Computed values

Formula & System & Functional & Remark & Shortest bond length P-Cl [Å] & Longest bond length P-Cl [Å] & Bond length P-Si (to the surface) [Å] & Height above the adsorbate-free surface's top heavy atom [Å] \\
\hline
Si(100)-(2×1) with one OH and one H coadsorbed on each dimer in a non-alternating arrangement along the row & P atom (in Cl2P; bonded to 2 Cl, and to Si of the surface) of reacted PCl3 (split into Cl2P (on Si) and Cl (on Si)), coverage 0.85 per nm² & r2SCAN+rVV10 & the surface is metastable, as it has a lower form; other products may be lower & 2.08 & 2.10 & 2.32 & 0.8 \\